MgHgPbSnTe₄ [P2/m] | MACE-MPA-0 (machine-learned potential) (remark: without LO-TO splitting) | highest optical phonon frequency at Γ: 162 cm⁻¹
AgTl₅ [P4/mmm] | PET-OMAD-S (machine-learned potential) (remark: without LO-TO splitting) | highest optical phonon frequency at Γ: 95 cm⁻¹
PbGe₂SeTe₂ [I4/mmm] | DFT-PBEsol (remark: without LO-TO splitting) | highest optical phonon frequency at Γ: 120 cm⁻¹
FrK₂Ag₃Sb₂ [R-3m] | DFT-r2SCAN (remark: without LO-TO splitting) | highest optical phonon frequency at Γ: 199 cm⁻¹
SrCa₂MoN₄ [Pmn2₁] | PET-MAD-S 1.6 (machine-learned potential) (remark: without LO-TO splitting) | highest optical phonon frequency at Γ: 843 cm⁻¹
FePtPdCu [I-4m2] | EAM (force field) (remark: without LO-TO splitting) | highest optical phonon frequency at Γ: 248 cm⁻¹
CsHgCl₃ [Pm-3m], fixed CsPbCl₃ cell | MACE-MPA-0 (machine-learned potential) (remark: without LO-TO splitting) | highest optical phonon frequency at Γ: 103 cm⁻¹
CoNi₂Ag₃Pt₆ [Pm] | SevenNet-0 (machine-learned potential) (remark: without LO-TO splitting) | highest optical phonon frequency at Γ: 232 cm⁻¹